Simulation summary

monoclinic Zr3TiSe8 (space group #8) was studied in MACE-MPA-0 (machine-learned potential), where its Debye temperature from elastic wave velocities equals 227.4 K.

Within r2SCAN, tetragonal Be4SeTe3 (space group #115) (at 4 GPa) is found to have a wavenumber of the lowest-lying optical phonon at the Brillouin zone centre (negative if imaginary) of 80.94 cm⁻¹, a Tr(κ_L)/3 at 300 K of 54.22 W/m·K, a lattice thermal conductivity perpendicular to the c axis at 300 K of 59.30 W/m·K, a κ_L along the c axis at 300 K of 44.04 W/m·K and a direction-averaged lattice contribution to the thermal conductivity at 300 K with every element isotopically pure of 82.98 W/m·K.

Within LDA (VWN), tetragonal YAu2Ge2 (space group #139) is found to have a density of states N(E) averaged over approximately E_F ± 0.2 eV of 0.265 states/eV per atom.

CaNi2Ga (space group R-3m) was studied in PBEsol, where its Debye temperature from elastic wave velocities equals 319.4 K.

InGa3P3Sb (space group Pm) (+6.75% shear strain between [010] and [100]) was studied in PBEsol (remark: without LO-TO splitting), where its highest phonon wavenumber at q = 0 (without LO–TO splitting) equals 342 cm⁻¹.

orthorhombic LaLuPt2 (space group #38) was studied in WC, where its density of states N(E) averaged over approximately E_F ± 0.2 eV equals 0.602 states/eV per atom and its mean Fermi velocity ⟨v_F⟩ equals 4.855 10⁵ m/s.

MgHgS2 (space group R-3m) was studied in PBEsol, where its atomic volume equals 24 Å^3/atom.

Al4P2AsSb (space group Pmm2) was studied in optB88-vdW (remark: doubtful: it includes the strain energy of another functional's geometry), where its E_f equals -0.5 eV/atom.

Within HSE06+D3(BJ), monoclinic PNO2Br6 (space group #12) (remark: without LO-TO splitting) is found to have a highest phonon wavenumber at q = 0 (without LO–TO splitting) of 2483 cm⁻¹.

CaGa2As2O7 (space group R32) was studied in LDA (remark: without LO-TO splitting), where its highest phonon wavenumber at q = 0 (without LO–TO splitting) equals 924 cm⁻¹.

tetragonal Sb4AlNAs4 (space group #82) (-1% uniaxial strain along [110]) was studied in rSCAN, where its density of states N(E) averaged over approximately E_F ± 0.2 eV equals 0.078 states/eV per atom.

Within r2SCAN, monoclinic Cu2CdSiSTe3 (space group #8) is found to have a D_calc of 5.547 g/cm3, an average nearest-neighbour interatomic distance of 2.400 Å, an a of 8.431 Å, a unit cell dimension b of 8.479 Å, a c of 7.026 Å and a β angle of the conventional unit cell of 125.6 degrees.

Within r2SCAN, monoclinic Zr2NbMo5 (space group #12) is found to have a mean distance d_avg of the 14 nearest atoms from the Zr site of 3.002 Å.

tetragonal Zr2InAl (space group #123) (+1% biaxial strain in the (100) plane, other dimensions held) was studied in HISS, where its wavenumber of the lowest-lying optical phonon at the Brillouin zone centre (negative if imaginary) equals 100.3 cm⁻¹.

cubic MgYIr4 (space group #216) was studied in rVV10, where its density of states N(E) averaged over approximately E_F ± 0.2 eV equals 0.954 states/eV per atom.

V3Al (space group P4/mmm) was studied in BEEF-vdW, where its atomic volume equals 14 Å^3/atom.